tetragonal Nb<sub>6</sub>MoZn [I4/mmm, #139] by PET-OMat-S (machine-learned potential) → elastic constant C44 22.50 GPa, Poisson's ratio (Hill average) 0.417, longitudinal speed of sound in a polycrystal 4.897 km/s, transverse speed of sound in a polycrystal 1.844 km/s, elastic Debye temperature 239.5 K